compound & symmetry & case & method & result \\
\hline
hexagonal La$_{2}$O$_{2}$S & P$\bar{3}$m1 & biaxial ε$_{∥}$ = +0.75%, (0001) plane & DFT (PBE) & E(ε) − E(0) 1.054 meV atom⁻¹; mean in-plane stress (negative in compression) 1.234 GPa \\
In$_{2}$GaN$_{3}$ & P$\bar{3}$m1 & biaxial ε$_{∥}$ = +2.25%, (10$\bar{1}$0) plane & DFT-LDA & E(ε) − E(0) 11.62 meV atom⁻¹; mean in-plane stress (negative in compression) 7.314 GPa \\
Fe3Pt4Ni5 & Amm2 & +3% biaxial strain in the (010) plane & EAM (force field) & E(ε) − E(0) 18.28 meV atom⁻¹; mean in-plane stress (negative in compression) 7.992 GPa \\
ordered Hf$_{0.25}$Zr$_{0.75}$S$_{0.5}$Se$_{1.5}$ & Pm & ε_[010] = +3%, uniaxial & SevenNet-0+D3(BJ) (machine-learned potential) & E(ε) − E(0) 5.213 meV atom⁻¹; applied uniaxial stress (σ > 0 for tension) 2.313 GPa \\
MgZn$_{2}$O$_{3}$ & Cmc2$_{1}$ & biaxial ε$_{∥}$ = +1%, (010) plane & DFT (PBE) & E(ε) − E(0) 1.325 meV atom⁻¹; mean in-plane stress (negative in compression) 1.795 GPa \\
ordered AlAs$_{0.5}$Sb$_{0.5}$ & R3m & biaxial ε$_{∥}$ = +1.6%, (10$\bar{1}$0) plane & SevenNet-0 (machine-learned potential) & E(ε) − E(0) 3.689 meV atom⁻¹; mean in-plane stress (negative in compression) 1.373 GPa \\
NaGdGa$_{6}$ & P4/mmm & biaxial ε$_{∥}$ = -4.5%, (110) plane & CHGNet 0.3.0 (machine-learned potential) & E(ε) − E(0) 8.694 meV atom⁻¹; mean in-plane stress (negative in compression) -1.742 GPa \\
Ba$_{4}$As$_{3}$ & I$\bar{4}$3d & [001] axis strained by -4.5%, remaining dimensions unchanged & PET-OMat-S (machine-learned potential) & E(ε) − E(0) 14.03 meV atom⁻¹; applied uniaxial stress (σ > 0 for tension) -2.964 GPa \\
TiAl & P$\bar{6}$m2 & biaxial ε$_{∥}$ = -3%, (0001) plane & EAM (force field) & E(ε) − E(0) 17.82 meV atom⁻¹; mean in-plane stress (negative in compression) -6.001 GPa \\
rutile TiO2 & P42/mnm & +3% shear strain between [001] and [100] & PET-MAD-S 1.6 (machine-learned potential) & E(ε) − E(0) 3.585 meV atom⁻¹; τ$_{shear}$ 3.657 GPa \\
Hf3ZrO8 & Amm2 & +0.5% uniaxial strain along [001] & DFT (PBE) & E(ε) − E(0) 0.155 meV atom⁻¹; applied uniaxial stress (σ > 0 for tension) 1.257 GPa \\
K$_{2}$AgGaCl$_{6}$ & Fm$\bar{3}$m & biaxial ε$_{∥}$ = -1.5%, (111) plane & DFT (PBEsol) & E(ε) − E(0) 1.855 meV atom⁻¹; mean in-plane stress (negative in compression) -0.617 GPa \\